Calculated properties

| formula | space group | theory | result |
|---|---|---|---|
| La3Pt7Au2 | R-3m, rhombohedral | DFT (r2SCAN) | K0 158 GPa |
| Ba2FeRuO6 | Fm-3m | GW (G₀W₀@r²SCAN) | calculated band gap Eg 1.6 eV |
| Mg2Ru2Ga | P4/mbm, tetragonal | r²SCAN + SOC | magnetocrystalline anisotropy constant 1.85 MJ/m³; magnetocrystalline anisotropy (MCA) 0.48 meV per magnetic atom; μ₀H_a 23 T; hardness parameter κ 7.45; theoretical maximum energy product 8 kJ/m³; spin magnetisation 0.20 T |
| CuInTiSe2S | Cmcm, orthorhombic | DFT (r2SCAN) | real part of the dielectric function at 633 nm 2.7; imaginary permittivity ε″ at 633 nm 15 |
| C20H28Ag2N4O10S2 | P-1, triclinic | r²SCAN+rVV10 | elastic constant C44 7.1 GPa; elastic constant C55 3.7 GPa; elastic constant C66 7.5 GPa; elastic constant C14 1.8 GPa; elastic constant C15 0.6 GPa; elastic constant C16 -2.0 GPa |
| VWMo2 | P4/mmm, tetragonal | DFT (r2SCAN) | mean Bader effective charge QB of V 0.70 e; mean Bader effective charge QB of W -0.14 e; mean Bader effective charge QB of Mo -0.28 e |
| NiPtZn | Cm, monoclinic | DFT (r2SCAN) | log-log slope of magnetic moment versus volume 1.79; hydrostatic bulk modulus 195 GPa |
| Rh2CuAl3 | Cmmm, orthorhombic | DFT (r2SCAN) | lightness in the CIE L*a*b* color space 74; a* coordinate in CIELAB color space 2; b* coordinate in CIELAB colour space 12; CIE 1976 a,b chroma 13 |
| TlCdFe2Br8 | P1, triclinic | r²SCAN+U+rVV10 | energy above the hull (EAH) 77 meV per atom; mass per unit volume 4.62 g/cm^3; formation energy with SOC -0.766 eV per atom |
| Mo2P | P21/m | DFT (r2SCAN) | bare intraband plasma frequency ħω_p 3.87 eV; lowest principal unscreened plasma frequency 2.67 eV; lowest-energy plasmon 23.00 eV; absorptance averaged over the solar spectrum in the opaque limit 42 %; visible transmittance T_vis at a film thickness of 10 nm 13 %; hyperbolic bandwidth 0.00 eV |
| Sr3Pt7Cu2 | R-3m | DFT (r2SCAN) | shear modulus 56.7 GPa; Young's modulus E 150 GPa; Poisson's ratio ν 0.32; mass per unit volume 13 g/cm^3; hydrostatic bulk modulus 138 GPa; universal anisotropy index A^U 0.16 |
| BaSrCa2Ni | P4/mmm | DFT (r2SCAN) | lightness in the CIE L*a*b* color space 75; a* coordinate in CIELAB color space 2; b* coordinate in CIELAB colour space -5; CIE 1976 a,b chroma 5 |